compound  space group  system  method  result  observed
Na2Sn2O3  C2  -  r2SCAN  ρ 4.48 g/cc; E_hull (compound itself excluded from the hull) 114 meV/atom; atomization energy per atom 3.99 eV atom⁻¹  -
NaYO2  R-3m  -  r2SCAN  ρ 4.34 g/cc; E_hull (compound itself excluded from the hull) 10 meV/atom; atomization energy per atom 5.76 eV atom⁻¹  -
Cs2NaPO4  P21/m  -  r2SCAN  ρ 4.41 g/cc; E_hull (compound itself excluded from the hull) -27 meV/atom; atomization energy per atom 4.53 eV atom⁻¹  -
KTaO2  P-6m2  -  r2SCAN+rVV10  ρ 8.45 g/cc; E_hull (compound itself excluded from the hull) 124 meV/atom; atomization energy per atom 6.11 eV atom⁻¹  -
KSbCl2F2  P21/m  -  r2SCAN  ρ 3.14 g/cc; E_hull (compound itself excluded from the hull) 22 meV/atom; atomization energy per atom 3.39 eV atom⁻¹  -
KZn(BH4)Cl2  P21/m  -  r2SCAN+rVV10  ρ 2.16 g/cc; E_hull (compound itself excluded from the hull) 24 meV/atom; atomization energy per atom 3.11 eV atom⁻¹  -
SrCaP2O7  C2  -  r2SCAN  ρ 3.30 g/cc; E_hull (compound itself excluded from the hull) 39 meV/atom; atomization energy per atom 5.75 eV atom⁻¹  -
LiCoO2  R3m  no spin  r2SCAN+U  ρ 4.83 g/cc  LiCoO2 (R-3m): density 5.1 g/cm³
LiCrTeSe  R3m  -  r2SCAN+rVV10  ρ 5.30 g/cc; E_hull (compound itself excluded from the hull) 36 meV/atom; atomization energy per atom 3.54 eV atom⁻¹  -
LaAcO2Te  I4mm  -  r2SCAN  ρ 7.40 g/cc; E_hull (compound itself excluded from the hull) 6 meV/atom; atomization energy per atom 6.37 eV atom⁻¹  -
Be2BC  R3m  -  r2SCAN  ρ 2.22 g/cc; E_hull (compound itself excluded from the hull) 600 meV/atom; atomization energy per atom 5.00 eV atom⁻¹; DOS(EF) 0.14 per eV per atom  -
MgGaCl3  Pnma  -  r2SCAN  ρ 2.72 g/cc; atomization energy per atom 3.29 eV atom⁻¹  -
La2CF  R-3m  -  r2SCAN  ρ 6.54 g/cc; E_hull (compound itself excluded from the hull) 3 meV/atom; atomization energy per atom 5.76 eV atom⁻¹; DOS(EF) 0.37 per eV per atom  -
CaCo2Si2  I4/mmm  -  r2SCAN+rVV10  ρ 4.86 g/cc; E_hull (compound itself excluded from the hull) -45 meV/atom; atomization energy per atom 4.92 eV atom⁻¹; DOS(EF) 0.32 per eV per atom  -
CeS2  Fm-3m  -  r2SCAN  ρ 4.81 g/cc; E_hull (compound itself excluded from the hull) 40 meV/atom; atomization energy per atom 5.32 eV atom⁻¹  CeS2 (cubic): density 5.07 g/cm³; CeS2 (phase not stated): cohesive energy 385.25 kcal/mol, or 5.5687 eV per atom
Na2CuAu3  R-3m  -  r2SCAN  ρ 10.33 g/cc; E_hull (compound itself excluded from the hull) 0 meV/atom; DOS(EF) 0.24 per eV per atom  -
ScPd5H2  Cmmm  -  r2SCAN  ρ 9.81 g/cc; E_hull (compound itself excluded from the hull) -1 meV/atom; atomization energy per atom 4.15 eV atom⁻¹; DOS(EF) 0.23 per eV per atom  -
TiNb2  C2/m  -  r2SCAN  ρ 7.31 g/cc; E_hull (compound itself excluded from the hull) 30 meV/atom; atomization energy per atom 5.82 eV atom⁻¹; DOS(EF) 1.32 per eV per atom  -
ReAl  P4/nmm  -  r2SCAN  ρ 12.58 g/cc; E_hull (compound itself excluded from the hull) -27 meV/atom; atomization energy per atom 5.86 eV atom⁻¹; DOS(EF) 0.15 per eV per atom  -
ZrPdP  Pnma  -  r2SCAN  ρ 7.95 g/cc; E_hull (compound itself excluded from the hull) 27 meV/atom; atomization energy per atom 5.55 eV atom⁻¹; DOS(EF) 0.45 per eV per atom  -
L-SbOF  Pnma  -  r2SCAN+rVV10  ρ 5.50 g/cc; E_hull (compound itself excluded from the hull) -10 meV/atom; atomization energy per atom 4.12 eV atom⁻¹  -
BaPtAl  P213  -  r2SCAN  ρ 7.29 g/cc; E_hull (compound itself excluded from the hull) -26 meV/atom; atomization energy per atom 4.69 eV atom⁻¹; DOS(EF) 0.61 per eV per atom  -
BaHgAs  P-6m2  -  LDA  ρ 8.13 g/cc; DOS(EF) 1.14 per eV per atom  -
anticotunnite Cs2Se  -  -  r2SCAN  ρ 4.26 g/cc; E_hull (compound itself excluded from the hull) -170 meV/atom; atomization energy per atom 2.58 eV atom⁻¹  Cs2Se (phase not stated): density 4.39 g/cm³ (pycnometric), cohesive energy 2.85 eV per atom (heats of formation)
Pt2AlSn2  P-4m2  -  PBEsol  ρ 9.55 g/cc; DOS(EF) 0.50 per eV per atom  -
Ca(N3)2  Fddd  -  r2SCAN  ρ 2.24 g/cc; E_hull (compound itself excluded from the hull) 86 meV/atom; atomization energy per atom 4.60 eV atom⁻¹  density 2.2 g/cm³
RhIr3B  R3m  -  r2SCAN  ρ 18.10 g/cc; E_hull (compound itself excluded from the hull) 158 meV/atom; atomization energy per atom 6.62 eV atom⁻¹; DOS(EF) 0.76 per eV per atom  -
Cs2SiOTe2  P21/m  -  r2SCAN  ρ 4.00 g/cc; E_hull (compound itself excluded from the hull) 72 meV/atom; atomization energy per atom 3.71 eV atom⁻¹  -
TiOI2  Imm2  -  optB86b-vdW  ρ 5.07 g/cc; E_hull (compound itself excluded from the hull) 114 meV/atom  -
GeCl4  P-43m  -  rev-vdW-DF2  ρ 2.40 g/cc; E_hull (compound itself excluded from the hull) 17 meV/atom  -
CsBi3O5  R3m  -  r2SCAN  ρ 4.82 g/cc; E_hull (compound itself excluded from the hull) 328 meV/atom; atomization energy per atom 3.45 eV atom⁻¹  -
Cs2CaSiO4  I-4  -  r2SCAN  ρ 4.23 g/cc; E_hull (compound itself excluded from the hull) 9 meV/atom; atomization energy per atom 5.10 eV atom⁻¹  -